r2SCAN+rVV10 shifted to the HSE06 gap run on Ba₄GeSiS₈ (Pmc2₁) finished: optical absorption edge at 1 μm⁻¹ (direct transitions only) = 3.66 eV, calculated E_onset − E_g = 0.09 eV, optical absorption edge at 10 μm⁻¹ (direct transitions only) = 4.56 eV, absorption coefficient at 589 nm from direct transitions = 0.00 per μm, ideal solar cell efficiency η (thickness L = 0.5 μm, direct absorption) = 0.7 %
r2SCAN shifted to the HSE06 gap run on ZnS (P3m1) finished: optical absorption edge at 1 μm⁻¹ (direct transitions only) = 3.43 eV, calculated E_onset − E_g = 0.03 eV, optical absorption edge at 10 μm⁻¹ (direct transitions only) = 4.63 eV, absorption coefficient at 589 nm from direct transitions = 0.00 per μm, ideal solar cell efficiency η (thickness L = 0.5 μm, direct absorption) = 1.5 %
r2SCAN+U shifted to the HSE06 gap run on ZnCoGe2O6 (P21/c) finished: optical absorption edge at 1 μm⁻¹ (direct transitions only) = 4.04 eV, calculated E_onset − E_g = 0.97 eV, optical absorption edge at 10 μm⁻¹ (direct transitions only) = 5.08 eV, absorption coefficient at 589 nm from direct transitions = 0.00 per μm, ideal solar cell efficiency η (thickness L = 0.5 μm, direct absorption) = 0.5 %
r2SCAN shifted to the HSE06 gap run on K₃NaPu₂O₉ (P3̄m1) finished: optical absorption edge at 1 μm⁻¹ (direct transitions only) = 2.87 eV, calculated E_onset − E_g = 0.02 eV, optical absorption edge at 10 μm⁻¹ (direct transitions only) = 3.11 eV, absorption coefficient at 589 nm from direct transitions = 0.00 per μm, ideal solar cell efficiency η (thickness L = 0.5 μm, direct absorption) = 6.1 %
r2SCAN shifted to the HSE06 gap run on Rb₂TiO₃ (Cmcm) finished: optical absorption edge at 1 μm⁻¹ (direct transitions only) = 5.26 eV, calculated E_onset − E_g = 0.02 eV, optical absorption edge at 10 μm⁻¹ (direct transitions only) = 5.45 eV, absorption coefficient at 589 nm from direct transitions = 0.00 per μm, ideal solar cell efficiency η (thickness L = 0.5 μm, direct absorption) = 0.0 %
r2SCAN shifted to the HSE06 gap run on K₅Li₂PrF₁₀ (Pnma) (remark: 4f levels left out) finished: optical absorption edge at 1 μm⁻¹ (direct transitions only) = 8.94 eV, calculated E_onset − E_g = 0.13 eV, optical absorption edge at 10 μm⁻¹ (direct transitions only) = 9.67 eV, absorption coefficient at 589 nm from direct transitions = 0.00 per μm, ideal solar cell efficiency η (thickness L = 0.5 μm, direct absorption) = 0.0 %
r2SCAN shifted to the HSE06 gap run on Na3Cr2H9 (P-3m1) finished: optical absorption edge at 1 μm⁻¹ (direct transitions only) = 5.06 eV, calculated E_onset − E_g = 0.32 eV, optical absorption edge at 10 μm⁻¹ (direct transitions only) = 5.38 eV, absorption coefficient at 589 nm from direct transitions = 0.00 per μm, ideal solar cell efficiency η (thickness L = 0.5 μm, direct absorption) = 0.0 %
r2SCAN+rVV10 shifted to the HSE06 gap run on C23H16 (P-1) finished: optical absorption edge at 1 μm⁻¹ (direct transitions only) = 3.54 eV, calculated E_onset − E_g = 0.10 eV, optical absorption edge at 10 μm⁻¹ (direct transitions only) = 3.56 eV, absorption coefficient at 589 nm from direct transitions = 0.00 per μm, ideal solar cell efficiency η (thickness L = 0.5 μm, direct absorption) = 1.1 %
r2SCAN+rVV10 shifted to the HSE06 gap run on C₁₀H₁₂INO₆S (P1) finished: optical absorption edge at 1 μm⁻¹ (direct transitions only) = 4.81 eV, calculated E_onset − E_g = 0.01 eV, optical absorption edge at 10 μm⁻¹ (direct transitions only) = 4.98 eV, absorption coefficient at 589 nm from direct transitions = 0.00 per μm, ideal solar cell efficiency η (thickness L = 0.5 μm, direct absorption) = 0.0 %
r2SCAN shifted to the HSE06 gap run on ilmenite-type LiTaO₃ (R3̄) finished: optical absorption edge at 1 μm⁻¹ (direct transitions only) = 6.20 eV, calculated E_onset − E_g = 0.10 eV, optical absorption edge at 10 μm⁻¹ (direct transitions only) = 6.32 eV, absorption coefficient at 589 nm from direct transitions = 0.00 per μm, ideal solar cell efficiency η (thickness L = 0.5 μm, direct absorption) = 0.0 %
r2SCAN+rVV10 shifted to the HSE06 gap run on RbCaErBr₆ (P3̄1c) (remark: 4f levels left out) finished: optical absorption edge at 1 μm⁻¹ (direct transitions only) = 6.02 eV, calculated E_onset − E_g = 0.03 eV, optical absorption edge at 10 μm⁻¹ (direct transitions only) = 6.12 eV, absorption coefficient at 589 nm from direct transitions = 0.00 per μm, ideal solar cell efficiency η (thickness L = 0.5 μm, direct absorption) = 0.0 %
r2SCAN+rVV10 shifted to the HSE06 gap run on BaSrMnS3 (Pnma) finished: optical absorption edge at 1 μm⁻¹ (direct transitions only) = 3.27 eV, calculated E_onset − E_g = 0.50 eV, optical absorption edge at 10 μm⁻¹ (direct transitions only) = 3.69 eV, absorption coefficient at 589 nm from direct transitions = 0.00 per μm, ideal solar cell efficiency η (thickness L = 0.5 μm, direct absorption) = 2.3 %
r2SCAN+rVV10 shifted to the HSE06 gap run on C₁₁H₁₀N₂O₅S (P1̄) finished: optical absorption edge at 1 μm⁻¹ (direct transitions only) = 5.35 eV, calculated E_onset − E_g = 0.05 eV, optical absorption edge at 10 μm⁻¹ (direct transitions only) = 5.41 eV, absorption coefficient at 589 nm from direct transitions = 0.00 per μm, ideal solar cell efficiency η (thickness L = 0.5 μm, direct absorption) = 0.0 %
r2SCAN shifted to the HSE06 gap run on Bi₂WO₆ (Pca2₁) finished: optical absorption edge at 1 μm⁻¹ (direct transitions only) = 3.99 eV, calculated E_onset − E_g = 0.62 eV, optical absorption edge at 10 μm⁻¹ (direct transitions only) = 4.60 eV, absorption coefficient at 589 nm from direct transitions = 0.00 per μm, ideal solar cell efficiency η (thickness L = 0.5 μm, direct absorption) = 0.4 %
r2SCAN shifted to the HSE06 gap run on SrHgCd₂F₈ (Pmmm) finished: optical absorption edge at 1 μm⁻¹ (direct transitions only) = 5.32 eV, calculated E_onset − E_g = 0.81 eV, optical absorption edge at 10 μm⁻¹ (direct transitions only) = 5.86 eV, absorption coefficient at 589 nm from direct transitions = 0.00 per μm, ideal solar cell efficiency η (thickness L = 0.5 μm, direct absorption) = 0.0 %
r2SCAN+rVV10 shifted to the HSE06 gap run on C₆H₁₆Cl₄N₂Pb (P2₁/c) finished: optical absorption edge at 1 μm⁻¹ (direct transitions only) = 3.87 eV, calculated E_onset − E_g = 0.00 eV, optical absorption edge at 10 μm⁻¹ (direct transitions only) = 4.72 eV, absorption coefficient at 589 nm from direct transitions = 0.00 per μm, ideal solar cell efficiency η (thickness L = 0.5 μm, direct absorption) = 0.1 %
r2SCAN shifted to the HSE06 gap run on NaAlUO₅ (C2/c) finished: optical absorption edge at 1 μm⁻¹ (direct transitions only) = 4.34 eV, calculated E_onset − E_g = 0.43 eV, optical absorption edge at 10 μm⁻¹ (direct transitions only) = 4.60 eV, absorption coefficient at 589 nm from direct transitions = 0.00 per μm, ideal solar cell efficiency η (thickness L = 0.5 μm, direct absorption) = 0.0 %
r2SCAN+rVV10 shifted to the HSE06 gap run on RbPbScBr6 (P-31c) finished: optical absorption edge at 1 μm⁻¹ (direct transitions only) = 4.29 eV, calculated E_onset − E_g = 0.00 eV, optical absorption edge at 10 μm⁻¹ (direct transitions only) = 4.29 eV, absorption coefficient at 589 nm from direct transitions = 0.00 per μm, ideal solar cell efficiency η (thickness L = 0.5 μm, direct absorption) = 0.0 %
r2SCAN+U shifted to the HSE06 gap run on BaFe₂(PO₄)₂ (P1) finished: optical absorption edge at 1 μm⁻¹ (direct transitions only) = 3.73 eV, calculated E_onset − E_g = 0.08 eV, optical absorption edge at 10 μm⁻¹ (direct transitions only) = 4.40 eV, absorption coefficient at 589 nm from direct transitions = 0.00 per μm, ideal solar cell efficiency η (thickness L = 0.5 μm, direct absorption) = 0.5 %
r2SCAN+U shifted to the HSE06 gap run on Ba₆ZnCo₅Si₆O₂₄ (P1) finished: optical absorption edge at 1 μm⁻¹ (direct transitions only) = 4.70 eV, calculated E_onset − E_g = 0.27 eV, optical absorption edge at 10 μm⁻¹ (direct transitions only) = 6.18 eV, absorption coefficient at 589 nm from direct transitions = 0.00 per μm, ideal solar cell efficiency η (thickness L = 0.5 μm, direct absorption) = 0.0 %
r2SCAN shifted to the HSE06 gap run on Ba₂Mn₂OSe₂F₂ (I4/mmm) finished: optical absorption edge at 1 μm⁻¹ (direct transitions only) = 3.42 eV, calculated E_onset − E_g = 0.76 eV, optical absorption edge at 10 μm⁻¹ (direct transitions only) = 3.62 eV, absorption coefficient at 589 nm from direct transitions = 0.00 per μm, ideal solar cell efficiency η (thickness L = 0.5 μm, direct absorption) = 1.2 %
r2SCAN shifted to the HSE06 gap run on Cs2Li2B2P4O15 (P-1) finished: optical absorption edge at 1 μm⁻¹ (direct transitions only) = 8.34 eV, calculated E_onset − E_g = 1.00 eV, optical absorption edge at 10 μm⁻¹ (direct transitions only) = 9.17 eV, absorption coefficient at 589 nm from direct transitions = 0.00 per μm, ideal solar cell efficiency η (thickness L = 0.5 μm, direct absorption) = 0.0 %
r2SCAN+U shifted to the HSE06 gap run on K₂CoPt₂O₆ (C2/m) finished: optical absorption edge at 1 μm⁻¹ (direct transitions only) = 3.36 eV, calculated E_onset − E_g = 0.25 eV, optical absorption edge at 10 μm⁻¹ (direct transitions only) = 3.78 eV, absorption coefficient at 589 nm from direct transitions = 0.00 per μm, ideal solar cell efficiency η (thickness L = 0.5 μm, direct absorption) = 1.8 %
r2SCAN+rVV10 shifted to the HSE06 gap run on Cs₃Li₂Br₃Cl₂ (I4/mmm) finished: optical absorption edge at 1 μm⁻¹ (direct transitions only) = 5.86 eV, calculated E_onset − E_g = 0.11 eV, optical absorption edge at 10 μm⁻¹ (direct transitions only) = 6.48 eV, absorption coefficient at 589 nm from direct transitions = 0.00 per μm, ideal solar cell efficiency η (thickness L = 0.5 μm, direct absorption) = 0.0 %
r2SCAN shifted to the HSE06 gap run on Tl₃Mg₂CdF₉ (P3̄m1) finished: optical absorption edge at 1 μm⁻¹ (direct transitions only) = 5.10 eV, calculated E_onset − E_g = 0.05 eV, optical absorption edge at 10 μm⁻¹ (direct transitions only) = 5.29 eV, absorption coefficient at 589 nm from direct transitions = 0.00 per μm, ideal solar cell efficiency η (thickness L = 0.5 μm, direct absorption) = 0.0 %
r2SCAN shifted to the HSE06 gap run on KPb₂P₅O₁₅ (Pc) finished: optical absorption edge at 1 μm⁻¹ (direct transitions only) = 6.02 eV, calculated E_onset − E_g = 0.24 eV, optical absorption edge at 10 μm⁻¹ (direct transitions only) = 6.37 eV, absorption coefficient at 589 nm from direct transitions = 0.00 per μm, ideal solar cell efficiency η (thickness L = 0.5 μm, direct absorption) = 0.0 %
r2SCAN shifted to the HSE06 gap run on Rb₂Cd(CO₃)₂ (R3̄m) finished: optical absorption edge at 1 μm⁻¹ (direct transitions only) = 6.03 eV, calculated E_onset − E_g = 1.36 eV, optical absorption edge at 10 μm⁻¹ (direct transitions only) = 6.47 eV, absorption coefficient at 589 nm from direct transitions = 0.00 per μm, ideal solar cell efficiency η (thickness L = 0.5 μm, direct absorption) = 0.0 %
r2SCAN+U shifted to the HSE06 gap run on Cs₂NaV₃F₁₂ (R3̄) finished: optical absorption edge at 1 μm⁻¹ (direct transitions only) = 3.31 eV, calculated E_onset − E_g = 0.00 eV, optical absorption edge at 10 μm⁻¹ (direct transitions only) = 3.32 eV, absorption coefficient at 589 nm from direct transitions = 0.00 per μm, ideal solar cell efficiency η (thickness L = 0.5 μm, direct absorption) = 1.1 %
r2SCAN+rVV10 shifted to the HSE06 gap run on C13H15NO4S (P21) finished: optical absorption edge at 1 μm⁻¹ (direct transitions only) = 4.52 eV, calculated E_onset − E_g = 0.08 eV, optical absorption edge at 10 μm⁻¹ (direct transitions only) = 4.77 eV, absorption coefficient at 589 nm from direct transitions = 0.00 per μm, ideal solar cell efficiency η (thickness L = 0.5 μm, direct absorption) = 0.0 %
r2SCAN+rVV10 shifted to the HSE06 gap run on Cd₂GeS₄ (I4̄2m) finished: optical absorption edge at 1 μm⁻¹ (direct transitions only) = 3.29 eV, calculated E_onset − E_g = 0.18 eV, optical absorption edge at 10 μm⁻¹ (direct transitions only) = 4.00 eV, absorption coefficient at 589 nm from direct transitions = 0.00 per μm, ideal solar cell efficiency η (thickness L = 0.5 μm, direct absorption) = 2.2 %
r2SCAN shifted to the HSE06 gap run on Y₂HgO₄ (C2/m) finished: optical absorption edge at 1 μm⁻¹ (direct transitions only) = 3.95 eV, calculated E_onset − E_g = 0.24 eV, optical absorption edge at 10 μm⁻¹ (direct transitions only) = 4.56 eV, absorption coefficient at 589 nm from direct transitions = 0.00 per μm, ideal solar cell efficiency η (thickness L = 0.5 μm, direct absorption) = 0.1 %
r2SCAN+rVV10 shifted to the HSE06 gap run on Li₃PoO₃(OH) (P2₁/m) finished: optical absorption edge at 1 μm⁻¹ (direct transitions only) = 5.13 eV, calculated E_onset − E_g = 0.36 eV, optical absorption edge at 10 μm⁻¹ (direct transitions only) = 5.18 eV, absorption coefficient at 589 nm from direct transitions = 0.00 per μm, ideal solar cell efficiency η (thickness L = 0.5 μm, direct absorption) = 0.0 %